## YZrMo4 in F-43m, Nb substituting for Zr, 1 in 4
DFT-HSE06 results
density of electronic states g(E) within roughly 0.4 eV on either side of the Fermi level: 0.642 states/eV per atom

## GdNbO4 in P2/c, no. 13, (001) slab, film 10.6 angstroms in thickness
DFT-HSE06 results
remark: doubtful: it includes the strain energy of another functional's geometry
specific surface energy: 0.88 J m-2

## keatite (SiO2) in P43212, B substituting for Si (site 1 of 2), 1 in 12
PBEsol+D3(BJ) results
remark: doubtful: it includes the strain energy of another functional's geometry
substitution energy E_sub: 3.67 eV

## L11 PtCu
DFT-PBEsol results
a-axis length: 2.703 Å
unit-cell parameter c: 12.66 Å
measured: a = 2.7, c = 12.9 Å (L1_1 (rhombohedral, ordered))

## HfPtPd2 in I4/mmm, no. 139, (100) slab, film 7.9 angstroms in thickness
DFT-r2SCAN results
density of electronic states g(E) within roughly 0.2 eV on either side of the Fermi level: 0.278 states/eV per atom

## SrI2 in R-3m, no. 166
rVV10 results
calculated largest E_g near the Fermi energy: 3.360 eV
calculated HOMO-LUMO gap: 3.360 eV

## Rb2ThAg2Se4 in C2/m, no. 12, Sb_Se (4-fold site), 8.33% Sb substitution
DFT-HSE06 results
remark: doubtful: a hybrid seldom loses a moment, so this one has probably kept a false state from its start
calculated largest E_g near the Fermi energy: 1.161 eV
calculated HOMO-LUMO gap: 0.000 eV
net spin magnetic moment per cell: 0.000 μ_B
maximum atom-resolved spin moment: 0.000 μ_B

## In2Ga3P4Sb in P1, neutral In vacancy (site 1 of 2), 30-atom cell
DFT-r2SCAN results
maximum atom-resolved spin moment: 0.485 μ_B

## CaY3Ag4 in P4/mmm, neutral C interstitial, 32-atom cell, from the pure elements
WC results
remark: doubtful: it includes the strain energy of another functional's geometry
defect formation enthalpy ΔH_f: 0.71 eV

## Ga8Te5S3 in P3m1
PBE0 results
calculated largest E_g near the Fermi energy: 1.301 eV
calculated HOMO-LUMO gap: 1.301 eV

## HfB2 in P-3m1, no. 164, Mg_Hf, 1/18 substitution
rev-vdW-DF2 results
density of electronic states g(E) within roughly 0.4 eV on either side of the Fermi level: 0.077 states/eV per atom

## Zn2Hg3Se2Te3 in Cm
MACE-MPA-0 (machine-learned potential) results
formation energy: -0.33 eV/atom

## MgCd2STe2 in Cm, no. 8
OFR2 results
remark: doubtful
reciprocal of the direction-averaged inverse hole effective mass: 0.313 m0

## TiNb3C3 in R3m, no. 160, (11-20) slab, film 4.6 angstroms in thickness
HSEsol results
remark: doubtful: the k-mesh, or the interpolation on it, may be too coarse
density of electronic states g(E) within roughly 0.2 eV on either side of the Fermi level: 0.413 states/eV per atom

## Sn5Se5S in C2/m, (100) surface, 18.3 Å film
DFT-r2SCAN results
E_vac − E_F: 5.19 eV

## MgNb2S4 in Pnnm, no. 58
HISS results
calculated energy gap: 1.07 eV

## CuInS2 in Pna21, no. 33, (010) slab, film 7.7 angstroms in thickness
DFT-r2SCAN results
E_vac − E_VBM: 5.26 eV
measured: CuInS2 (I-42d): ionisation energy 5.05 eV

## SrFe2ZrO6 in Pmn21, (110) surface, 8.8 Å film
WC results
remark: not the ground state
calculated energy gap: 0.00 eV

## ZrSnSe4 in Cmc21
DD-r²SCANH results
calculated largest E_g near the Fermi energy: 1.271 eV
calculated HOMO-LUMO gap: 1.271 eV

## RhCu2Al3 in P-3m1, no. 164, (11-20) slab, film 6.3 angstroms in thickness
PET-OMat-S (machine-learned potential) results
specific surface energy: 1.23 J m-2

## DyAgPb in P63mc, no. 186
DFT-PBEsol results
mean atomic volume: 24.4 Å3/atom

## Ba3Pt7Sn2 in C2/m, no. 12, Va_Pt (q = 0) (6-fold site), 36-site supercell
WC results
density of electronic states g(E) within roughly 0.4 eV on either side of the Fermi level: 0.434 states/eV per atom

## Y3Cu8Ga in Cm, no. 8, Ta_Y (next to 12 Cu, 1 Ga and 3 Y), 1/9 substitution
DFT-r2SCAN results
substitution energy E_sub: 1.90 eV

## SrPdIn4 in Cmcm, no. 63
BLYP results
remark: doubtful: it includes the strain energy of another functional's geometry
formation energy: -0.39 eV/atom